calcium aluminum zirconium oxide (CaAl2ZrO6) (space group R32), at 4.5 GPa by WC => hole effective mass mh* harmonically averaged over directions 0.963 m0
In2ClI (space group Amm2) by LDA (VWN) => hole effective mass mh* harmonically averaged over directions 0.321 m0
SnGeO4 (space group P-421m) by GLLB-SC => hole effective mass mh* harmonically averaged over directions 2.173 m0
tellurium(I) iodide, 2D form, +1.5% biaxial strain in its plane by DFT (PBEsol) => hole effective mass mh* harmonically averaged over directions 1.066 m0, strain energy Es 1.509 meV atom⁻¹, mean in-plane 2D stress (positive = tensile) 0.338 N/m
lithium hafnium oxide (Li6Hf2O7) (space group C2/c), +3% biaxial strain in the (001) plane, other dimensions held by DFT (PBE) (remark: doubtful) => hole effective mass mh* harmonically averaged over directions 1.429 m0
strontium calcium sulfide (SrCaS2) (space group R-3m) by DFT-LDA => hole effective mass mh* harmonically averaged over directions 0.460 m0, Voigt–Reuss–Hill shear modulus 40.21 GPa, Young's modulus (Voigt–Reuss–Hill average) 99.35 GPa, elastic constant C11 112.3 GPa, elastic constant C12 32.34 GPa
tetragonal barium titanium oxide by DFT (PBEsol) (remark: doubtful) => hole effective mass mh* harmonically averaged over directions 1.174 m0
Ag3SiP7 (space group P21/m) by DFT (PBEsol) (remark: doubtful: the gap is so narrow that the bands may be inverted) => hole effective mass mh* harmonically averaged over directions 0.551 m0
TiGe3O8 (space group Immm), on the lattice of SiGe3O8 by DFT-LDA => hole effective mass mh* harmonically averaged over directions 1.339 m0
Al2PAs (space group F-43m) by TPSS => hole effective mass mh* harmonically averaged over directions 0.300 m0
thallous bromide (space group F-43m), on the lattice of TlCl by revPBE => hole effective mass mh* harmonically averaged over directions 1.267 m0 [lab value: unstrained TlBr (cubic, Pm-3m): hole mass 0.7 m_e (polaron)]
LuZn3PAs2 (space group P-6m2), +1% uniaxial strain along [0001] by DFT-LDA => hole effective mass mh* harmonically averaged over directions 0.134 m0, strain energy Es 1.192 meV atom⁻¹, tension-positive uniaxial stress 1.686 GPa